Calculated properties

single interstitial Ru atom in a-TiO2, charge +4, mean over cells by DD-PBE0 on r2SCAN geometries (remark: not checked against measurements; a learned potential made the glass; a lower path may be missing) => barrier to migrate 10 Å from its lowest site 3.21 eV
gaseous WF3Cl2⁺, singlet, cation of: dichlorotrifluorotungsten by ωB97X-D3(BJ) => zero-point energy 0.291 eV, lowest harmonic wavenumber 83 cm-1, highest harmonic wavenumber 794 cm-1
F on O's site in amorphous InGaZnO4 of low density (5.53 g/cm³), at an O site originally bonded to Ga at 1.83 Å, Zn at 1.98 Å, In at 2.16 Å, Zn at 2.49 Å, Fermi level at the conduction band minimum, against ½F2 and ½O2 by DFT-HSE06 (remark: a learned potential made the glass; not checked against measurements; one site in one model; in a larger cell the conduction band may take its electrons) => formation energy (charge -1) 0.65 eV
gaseous AlH(OEt), name: ethoxohydridoaluminium by binary-encounter-Bethe (BEB) theory on Hartree-Fock orbitals with an ωB97M-V threshold (remark: not checked against measurements) => total electron-impact ionization cross section at 8 eV 0.0965 Å², total electron-impact ionization cross section at 10 eV 0.515 Å², total electron-impact ionization cross section at 12 eV 0.875 Å², total electron-impact ionization cross section at 15 eV 1.93 Å², total electron-impact ionization cross section at 20 eV 4.18 Å², total electron-impact ionization cross section at 30 eV 7.38 Å²
the third intermediate in the aqueous cleavage of the Si-N bond of Si(NH2)3-N(SiH3)2 (a cluster model of silicon nitride) by HF with acetic acid, 3 further explicit waters, etchant at 1 mol/L, its parts already together, associative path; at this point: adduct by ωB97M-V/SMD//B3LYP-D4 => Si-N Wiberg bond order (bond to the leaving group) 0.62, intrinsic atomic orbital charge on the central Si 1.74 e, intrinsic atomic orbital charge on the leaving N -1.32 e
CH3CCH* on Si-terminated C54-TiSi2(111) by rev-vdW-DF2 (remark: this method missed its lab check on binding energies) => harmonic free energy of adsorption at 10 Pa (200 °C) -1.01 eV, harmonic free energy of adsorption at 10 Pa (300 °C) -0.74 eV, harmonic free energy of adsorption at 10 Pa (400 °C) -0.47 eV
Si(111) terminated with one H per outermost Si atom, etch step (*Si)SiH2(OH) + HF(g) → *SiH + SiH2F(OH)(g) (HF breaking the last Si-Si back bond), 1.15 nm² cell by transition-state theory on ωB97M-V//r2SCAN+rVV10 (remark: r2SCAN+rVV10 missed its lab check on barriers) => log10 of the rate of crossing the barrier in s⁻¹ (from the gas at 1 Torr, per free site, 25 °C) -18.2, log10 of the rate of crossing the barrier in s⁻¹ (from the gas at 1 Torr, per free site, 250 °C) -9.4, log10 of the rate of crossing the barrier in s⁻¹ (from the gas at 1 Torr, per free site, 600 °C) -4.6, log10 of the rate constant of crossing the barrier in s⁻¹ (from the adsorbed state, 25 °C) -14.5, log10 of the rate constant of crossing the barrier in s⁻¹ (from the adsorbed state, 250 °C) -3.2, log10 of the rate constant of crossing the barrier in s⁻¹ (from the adsorbed state, 600 °C) 2.9
osmium (P6_3/mmc), γ-line for a rigid shift of 1/3[-12-10] on the (10-10) plane by RPBE on r2SCAN geometries (remark: not checked against measurements) => unstable stacking fault energy (relaxed only along the normal) 1437 mJ/m²
gas-phase reaction OsO → Os + O by PBE0-D3(BJ) (remark: spin-orbit coupling is treated only roughly; a ground state's spin is unsure) => Os-O distance to the leaving ligand in the reactant 1.702 Å, total Wiberg-Mayer bond order to the leaving ligand 1.91, relaxed force constant of the bond that breaks 839 N/m, Bader charge on the leaving ligand in the reactant -0.76 e, electronic dissociation energy to unrelaxed fragments 498 kJ/mol
a-Al2O3 slab with 7.2 surface OH per nm², reaction BCl3 → BCl2* + Cl*, 1.11 nm² cell by HSE06-D3(BJ)//r2SCAN+rVV10 (remark: r2SCAN+rVV10 missed its lab check on barriers; one patch of a glass that a learned potential made; other bonds change too; the slab has a lower form) => transition-state energy (relative to the separated reactants) -1.51 eV
the reaction C2H5* → C2H4* + H* on Cu(111) by harmonic transition-state theory on rev-vdW-DF2 (remark: this method missed its lab check on barriers) => log10 of the forward rate constant in s⁻¹ (200 °C) 6.2, log10 of the forward rate constant in s⁻¹ (300 °C) 7.4, log10 of the forward rate constant in s⁻¹ (400 °C) 8.2, log10 of the backward rate constant in s⁻¹ (300 °C, per site at unit coverages) 7.4
elementary step AlH(CH3)2Cl* + NiCl* → Al(CH3)2Cl* + NiHCl* on Al/Ni-terminated NiAl(110) by optB88-vdW//rev-vdW-DF2 (remark: the same calculation in rev-vdW-DF2 missed its lab check; only an estimate, as no saddle converged) => activation barrier from the separately adsorbed reactants 0.16 eV
amorphous SiO2 with 4.1 OH per nm², C atom (in C7H11NZr; bonded to 3 H and N; one of 2 alike) of the adsorbed product of the step O-H* + O-Zr(C5H5)(NMe2)2* → (O)2Zr(C5H5)(NMe2)* + HNMe2 (earlier: ZrCp(NMe2)3 binds at O-H and loses NMe2 as HNMe2), coverage 0.69 per nm² by r2SCAN ΔSCF on r2SCAN+rVV10 geometries (remark: not checked against measurements; one small patch, and a learned potential made the glass; the surface is metastable, as it has a lower form; the product may have lower forms) => core-level C 1s binding-energy shift (relative to C bonded to 3 H and N in gaseous ZrCp(NMe2)3) 0.41 eV, initial-state part of the C 1s shift (relative to C bonded to 3 H and N in gaseous ZrCp(NMe2)3) 0.90 eV, final-state (screening) part of the C 1s shift (relative to C bonded to 3 H and N in gaseous ZrCp(NMe2)3) -0.49 eV
Al (Fm-3m), F migration by the interstitial mechanism, under 1 bar of F2, as if the solution stayed dilute and no compound formed by r2SCAN + harmonic transition-state theory (remark: not checked against measurements; beyond the dilute limit, so only a formal value) => log10 of the permeability in atoms/(m s) (100 °C) 39.4, log10 of the permeability in atoms/(m s) (400 °C) 30.1, log10 of the permeability in atoms/(m s) (800 °C) 25.8
amorphous InZnO_x (In/Zn = 1/2), Zn atom (neighbours O at 1.94, 2.00 and 2.03 Å; H at 1.61 Å; nearest metal Zn at 2.71 Å; 1.61 Å from the defect) at an O vacancy holding one H (charge +1; as H on metal; the missing O was bonded to 1 In and 3 Zn; nearest metals Zn at 1.6 Å, Zn at 2.3 Å, In at 2.3 Å, Zn at 2.9 Å and Zn at 3.6 Å) by HSE06 ΔSCF on r2SCAN geometries (remark: not checked against measurements; a learned potential made the glass; includes a lasting rearrangement of the glass; without the cell's charged background, about 0.2 eV higher per unit of positive charge) => core-level Zn 2p binding-energy shift (relative to its element's mean in the defect-free film) 0.17 eV
a free-standing (110) film of 8 cation layers cut from cubic (fluorite, Fm-3m) CeO2, with 1 NH3 taken up on each face per 42 Å² cell by r2SCAN+rVV10 (remark: not checked against measurements; sensitive to the arrangement of H; the k-mesh can miss a band edge) => ionisation energy (mean of both faces) 4.55 eV, electron affinity (mean of both faces) 2.70 eV, calculated band gap (counting any surface states) 1.9 eV